DFT results

## thermal Ru ALD on the Ru(0001) surface with bis(cyclopentadienyl)ruthenium as precursor and O₂ followed by NH₃ as co-reactants, doses: 10 Pa for 2 s then 100 Pa for 10 s then 100 Pa for 10 s, with 5 s purges
a mean-field microkinetic model on r2SCAN+rVV10//rev-vdW-DF2 (worse than guessing on published processes) results
remark: this model missed its lab check; the model has no sink for the precursor's carbon, so any that stays limits growth
bottom of the ALD process temperature window, scan of 50–400 °C: 350 °C

## the reaction Rh(cyclo[CH2CH2CHCHCH2CHCHCH])(Cp)* → Rh(Cp)* + cyclo[CH2CH2CHCHCH2CHCHCH]* on Rh(211)
RPBE//rev-vdW-DF2 results
remark: the barrier may be far too high, as the path may not begin at the reactant's lowest pose
reaction barrier measured from the adsorbed reactant: 0.90 eV

## NBN* → BN* + N* on Mo(110)
optB88-vdW//rev-vdW-DF2 results
remark: not checked against measurements
reaction energy with each species adsorbed separately: -0.24 eV

## Pd–Ag pair (neutral atoms, isolated), positive sign corresponds to δ+ on Ag, lowest electronic state obtained
scalar-relativistic r2SCAN results
electric dipole moment at an internuclear distance of 0.8 Å: -0.61 D
electric dipole moment at an internuclear distance of 0.9 Å: -0.89 D
electric dipole moment at an internuclear distance of 1 Å: -0.14 D
electric dipole moment at an internuclear distance of 1.1 Å: -0.25 D
electric dipole moment at an internuclear distance of 1.2 Å: -1.47 D
electric dipole moment at an internuclear distance of 1.3 Å: -0.65 D